crystal	symmetry	theory	formation energy per atom [eV/atom]
Mg4Zn3In	P4/mmm	r2SCAN meta-GGA	-0.1